Computed values

With r2SCAN, we obtain for the (103) face of tetragonal MnV2O4 (I41/amd, no. 141) (remark: may be polar) a surface energy of 1.49 J/m2.
With HSEsol, we obtain for Ag16Cd7SnSi8S32 (Cm) a calculated band gap with spin-orbit coupling of 2.04 eV, a density of 4.62 g/cm³ and an energy above competing phases of 8 meV/atom.
Calculations on Cu2SnSe2S (Cc, no. 9) with r2SCAN+rVV10 yield a volume of 21.8 Å³/atom.
With r2SCAN+rVV10, we obtain for YIn2S4 (R-3m, no. 166) a volume of 26.1 Å³/atom.
Calculations on the (31-2) face of Ti5Te8 (C2/m, no. 12) with r2SCAN yield a work function of 4.38 eV.
Calculations on CdIn4As4S (R3m, no. 160) with HSE06 yield a calculated least direct gap of 0.48 eV and a calculated band gap with spin-orbit coupling of 0.35 eV.
With r2SCAN, we obtain for Ruddlesden–Popper Sr4V3O10 a density of 5.37 g/cm³, an energy above competing phases of 0 meV/atom and a cohesive energy of 5.96 eV/atom.
With r2SCAN+rVV10, without spin-orbit coupling, at 300 K, we obtain for RbYCdS3 (Cmcm, no. 63) a density-of-states mass of the electrons of 1.03 mₑ and a density-of-states mass of the holes of 2.56 mₑ.